Computed values

Formula & Space group & Theory & Shortest Si–neighbor distance in the first coordination shell [Å] & Longest Si–X distance (X = first-shell neighbor) [Å] \\
\hline
ordered Sn$_{0.5}$Si$_{0.5}$O$_2$ & P2, #3 & PBEsol & 1.627 & 1.653 \\